We ran r2SCAN+rVV10 on the reaction F* + HfCp(NMe2)3 → NMe2* + Hf(C5H5)F(NMe2)2 (HfCp(NMe2)3 = (cyclopentadienyl)tris(dimethylamido)hafnium) on non-crystalline HfO₂ with an areal fluorine density of 6.7 atoms nm⁻² (1.19 nm² supercell) (remark: one patch of a glass that a learned potential made; the saddle may be that of another motion; the slab has a lower form) and found that its Bader charge of the reacting F atom at the transition state is -0.78 e and its Bader charge of the reacting N atom at the transition state is -1.25 e.